AlAs<sub>2</sub>In<sub>3</sub>Sb<sub>2</sub> (space group C2, No. 5) by mBJ → computed minimum direct energy gap 0.784 eV